| Compound | System | Method | Remark | As 3d core-electron binding energy shift (ΔCEBE) relative to the pristine lattice [eV] | As 3d BE shift due to initial-state effects, relative to the perfect lattice [eV] | Screening contribution to the As 3d binding-energy shift with respect to the pristine crystal [eV] |
|---|---|---|---|---|---|---|
| zincblende GaAs | Si-for-As substitution, charge -1, atom: As with 4 Ga at 2.44 to 2.47 Å, 4.0 Å from the defect | r²SCAN ΔSCF | such values missed their lab check; one k-point can split like atoms by about 0.3 eV | -0.28 | -0.27 | -0.01 |